DFT results

ωB97M-V/SMD//B3LYP-D4 with no outer waters predicts that [LaCl₂(OH)(H₂O)₄](aq) (distorted pentagonal bipyramidal, singlet) has a Wiberg bond order of the La–Cl bond of 0.50, a WBO(La–OH) of 0.76, a WBI_min(La–OH2) of 0.21 and a maximum La–OH₂ Wiberg bond index of 0.25.